Calculated properties

the Wulff shape of rutile (P42/mnm) GeO2 (with water at a chemical potential of -1.0 eV from a free molecule's energy at 0 K, built from the faces (001), (100), (101), (110)) was studied in r2SCAN+rVV10 (remark: not checked against measurements), where its (110) facet share of the total surface area equals 57 %, its (101) facet share of the total surface area equals 41 %, its (100) facet share of the total surface area equals 1 % and its (001) facet share of the total surface area equals 1 %.